| Formula | Case | Functional | Remark | Result |
|---|---|---|---|---|
| amorphous indium gallium oxide with an atomic In:Ga ratio of 3:1 | O atom (bonded to 1 In and 2 Ga; to 2 In and 2 Ga without the defect; 2.62 Å from the defect) at interstitial H (charge +1; as a hydroxyl; nearest metals Ga at 2.4 Å, In at 2.5 Å, Ga at 2.5 Å, In at 2.5 Å and In at 2.6 Å) | HSE06 on r2SCAN geometries | such values missed their lab check; a learned potential made the glass; the structure isn't a minimum in HSE06 | ¹⁷O quadrupole coupling constant (C_Q) 4.93 MHz |
| bare Ru(0001) surface | (2,4-dimethylpentadienyl)(ethylcyclopentadienyl)ruthenium adsorbed on a full inhibitor layer of pyridine (bound by pyridine → pyridine*; 2.5 per nm²), less one molecule per cell,, 1.57 nm² cell, gas at 10 Pa | transition-state theory on optB88-vdW//r2SCAN+rVV10 | not checked against measurements; with estimated vibrations | log10 of the equilibrium fractional coverage by the intact molecule at 250 °C, ignoring reactions -1.7 |